Calculated properties

| crystal | symmetry | experimental value | functional | result |
|---|---|---|---|---|
| ZnHgSTe | Pmm2 | - | r2SCAN meta-GGA | density 6.584 g/cm³; mean distance to the nearest neighbour 2.554 Å; lattice constant a 4.210 Å; lattice constant b 4.254 Å; lattice constant c 11.99 Å; mean distance from the Zn site to its 4 nearest neighbours 2.463 Å |
| Hf₂TiNbN₄ | P3m1 | - | r2SCAN meta-GGA | density 10.58 g/cm³; mean distance to the nearest neighbour 2.203 Å; lattice constant a 3.052 Å; lattice constant c 10.78 Å; mean distance from the Ti site to its 6 nearest neighbours 2.185 Å |
| Ag₂CdVS₂Te₂ | Fmm2 | - | r2SCAN meta-GGA | density 5.401 g/cm³; mean distance to the nearest neighbour 2.443 Å; lattice constant a 8.189 Å; lattice constant b 8.719 Å; lattice constant c 12.03 Å; mean distance from the V site to its 2 nearest neighbours 2.232 Å |
| La2Ni2Al | Immm | - | DFT (PBEsol) | density 6.995 g/cm³; mean distance to the nearest neighbour 2.701 Å; lattice constant a 4.279 Å; lattice constant b 5.471 Å; lattice constant c 8.562 Å; mean distance from the La site to its 15 nearest neighbours 3.261 Å |
| MgLaCu₂ | Fm3̄m | - | DFT (PBEsol) | density 6.141 g/cm³; mean distance to the nearest neighbour 2.943 Å; lattice constant a 6.797 Å; mean distance from the La site to its 8 nearest neighbours 2.943 Å |
| Zr₂CuH₂ | I4/mmm | - | r2SCAN meta-GGA | density 6.596 g/cm³; mean distance to the nearest neighbour 2.236 Å; lattice constant a 3.267 Å; lattice constant c 11.70 Å; mean distance from the Cu site to its 20 nearest neighbours 3.123 Å |
| LaFe2 | Fd-3m | - | DFT (PBEsol) | density 8.615 g/cm³; mean distance to the nearest neighbour 2.723 Å; lattice constant a 7.284 Å; mean distance from the La site to its 16 nearest neighbours 3.053 Å |
| GaAsO₄ | I4₁/amd | GaAsO4 (hexagonal, P3121): density = 4.2 g/cm³ (calculated from X-ray cell) | r2SCAN meta-GGA | density 5.579 g/cm³; mean distance to the nearest neighbour 1.733 Å; lattice constant a 6.313 Å; lattice constant c 6.233 Å; mean distance from the Ga site to its 8 nearest neighbours 2.145 Å |
| ZrTa₅ | Cmmm | - | r2SCAN meta-GGA | density 14.71 g/cm³; mean distance to the nearest neighbour 2.853 Å; lattice constant a 4.730 Å; lattice constant b 10.06 Å; lattice constant c 4.726 Å; mean distance from the Ta site to its first shell of neighbours 3.033 Å |
| Sn₅S₂Se₂Te | R3m | - | r2SCAN meta-GGA | density 5.656 g/cm³; mean distance to the nearest neighbour 2.870 Å; lattice constant a 4.231 Å; lattice constant c 53.59 Å; mean distance from the Sn site to its 6 nearest neighbours 3.037 Å |
| MgGa₂TiO₆ | R3 | - | HSE06 hybrid DFT | density 5.164 g/cm³; mean distance to the nearest neighbour 1.912 Å; lattice constant a 5.018 Å; lattice constant c 13.61 Å; mean distance from the Ga site to its 6 nearest neighbours 2.009 Å |
| Sr₄NBiO | I4mm | - | r2SCAN meta-GGA | density 5.141 g/cm³; mean distance to the nearest neighbour 2.550 Å; lattice constant a 4.808 Å; lattice constant c 16.47 Å; mean distance from the N site to its 13 nearest neighbours 3.347 Å |
| AlSBr | Pmn2₁ | - | r2SCAN+D3(BJ) | density 2.998 g/cm³; mean distance to the nearest neighbour 2.255 Å; lattice constant a 3.689 Å; lattice constant b 7.934 Å; lattice constant c 5.259 Å; mean distance from the Al site to its 4 nearest neighbours 2.278 Å |
| Al₂Ga₂GeO₈ | C2/m | - | r2SCAN meta-GGA | density 4.808 g/cm³; mean distance to the nearest neighbour 1.803 Å; lattice constant a 12.06 Å; lattice constant b 2.965 Å; lattice constant c 9.266 Å; β of the conventional cell 124.8 ° |
| Al₃ScO₆ | R3̄ | - | r2SCAN meta-GGA | density 3.815 g/cm³; mean distance to the nearest neighbour 1.870 Å; lattice constant a 8.298 Å; lattice constant c 9.719 Å; mean distance from the Al site to its 6 nearest neighbours 1.976 Å |
| HfCuNi3Zn | R3m | - | r2SCAN meta-GGA | density 10.55 g/cm³; mean distance to the nearest neighbour 2.487 Å; lattice constant a 4.789 Å; lattice constant c 11.50 Å; mean distance from the Ni site to its 6 nearest neighbours 2.384 Å |
| MgTiTeO6 | P312 | - | DFT (PBEsol) | density 4.861 g/cm³; mean distance to the nearest neighbour 1.965 Å; lattice constant a 5.075 Å; lattice constant c 4.531 Å; mean distance from the Ti site to its 6 nearest neighbours 1.960 Å |
| Au2Sn3In | P-6m2 | - | r2SCAN meta-GGA | density 9.770 g/cm³; mean distance to the nearest neighbour 2.916 Å; lattice constant a 3.663 Å; lattice constant c 12.65 Å; mean distance from the Sn site to its 12 nearest neighbours 3.397 Å |
| YZrSn₄ | F4̄3m | - | r2SCAN meta-GGA | density 7.023 g/cm³; mean distance to the nearest neighbour 3.183 Å; lattice constant a 8.525 Å; mean distance from the Sn site to its 6 nearest neighbours 3.014 Å |
| Li₄HgN₂ | R3̄m | - | r2SCAN meta-GGA | density 5.545 g/cm³; mean distance to the nearest neighbour 2.041 Å; lattice constant a 3.594 Å; lattice constant c 20.59 Å; mean distance from the Hg site to its 2 nearest neighbours 2.093 Å |
| CaPdH₂ | R3̄m | - | r2SCAN meta-GGA | density 4.230 g/cm³; mean distance to the nearest neighbour 1.814 Å; lattice constant a 3.886 Å; lattice constant c 13.37 Å; mean distance from the Ca site to its 6 nearest neighbours 2.318 Å |
| LaZrSi₃ | P6₃/mmc | - | r2SCAN meta-GGA | density 4.921 g/cm³; mean distance to the nearest neighbour 2.621 Å; lattice constant a 6.314 Å; lattice constant c 6.145 Å; mean distance from the Zr site to its 8 nearest neighbours 2.820 Å |
| RbCuZnSe₂ | Cmme | - | HSE06 hybrid DFT | density 4.608 g/cm³; mean distance to the nearest neighbour 2.584 Å; lattice constant a 6.205 Å; lattice constant b 14.02 Å; lattice constant c 6.171 Å; mean distance from Cu to its 2 nearest neighbours 2.280 Å |
| Cd₅MgS₄Te₂ | Pmm2 | - | r2SCAN meta-GGA | density 4.795 g/cm³; mean distance to the nearest neighbour 2.580 Å; lattice constant a 4.306 Å; lattice constant b 12.95 Å; lattice constant c 6.025 Å; mean distance from Te to its 4 nearest neighbours 2.785 Å |